| Formula | Space group | Theory | Result |
|---|---|---|---|
| PrGaO3 | R-3c | DFT (r2SCAN) | formation energy -2.90 eV/atom |
| CaPtBi | F-43m | r²SCAN+rVV10 | density 9.73 g/cm³; cohesive energy 4.44 eV/atom; states at Fermi level 0.633 per eV per atom |
| Ba2Pt | P-3m1 | DFT (PBE) | formation energy -0.67 eV/atom |
| half-Heusler MgPtSb (110) | F-43m | r²SCAN+rVV10 | surface energy 1.17 J/m2 |